DFT results

Task: estimate the MACE-MPA-0 (machine-learned potential) result for PbTa2O6 (space group P4/mmm).
Answer: volume 14.3 Å³ per atom

Task: estimate the DFT-HSE06 result for ordered Mg0.5Zn0.5O (space group P-6m2, no. 187) (+2.4% uniaxial strain along [1-100], other dimensions held).
Answer: calculated E_g 2.84 eV
When Mg0.5Zn0.5O (alloy) is measured, the band gap is 4.5 eV (film, metastable solid solution).

Task: estimate the DFT-PBEsol result for TaVZr2 (space group R-3m, no. 166) (remark: not the ground state).
Answer: calculated E_g 0.00 eV

Q: What does HISS+SOC give for ordered Hg0.25Zn0.75Se0.25Te0.75 (space group Pmm2, no. 25) (+2.25% shear strain between [100] and [010])?
A: The calculated E_g is 1.40 eV.